When a shorted capacitor of tetragonal (P4mm) PbZr0.5Ti0.5O3 (001) between Cu(001) electrodes (17 cation planes thick, ending in PbO, ordered alloy, fcc Cu strained to fit the film, single domain) is calculated with LDA on r²SCAN+rVV10 geometries (remark: the same calculation in HSE06 missed its lab check; an interface reacted), the n-type Schottky barrier with polarisation pointing away from the interface is 0.85 eV, the electron barrier Φ_e at the interface with positive bound polarization charge is 0.70 eV, the hole injection barrier at the electrode from which the polarization points away is 1.48 eV and the φ_Bp at the interface where P points from the film into the electrode is 1.63 eV.
When (0001)-oriented wurtzite AlN between shorted (111)-oriented aluminum electrodes (thickness = 8 cation planes, misfit strain applied to the fcc Al electrodes, abrupt interfaces and a single domain assumed) is calculated with PBEsol on r²SCAN+rVV10 geometries (remark: the same calculation in HSE06 missed its lab check; an electrode reconstructed), the n-type Schottky barrier with polarisation pointing away from the interface is 1.82 eV, the electron barrier Φ_e at the interface with positive bound polarization charge is 1.89 eV, the hole injection barrier at the electrode from which the polarization points away is 2.40 eV and the φ_Bp at the interface where P points from the film into the electrode is 2.33 eV.